{"compound": "diamond cubic Si", "space_group": "Fd3̄m", "system": "Feᵢ defect, charge 0, spin 1, about Td symmetry, nucleus: Si with 4 Si at 2.34 to 2.38 Å and 1 Fe at 2.40 Å, 2.4 Å from the atom with the most spin, mean of 4 alike", "method": "PBEsol on HSE06 geometries", "Voronoi atomic spin population ρ [electrons]": 0.046}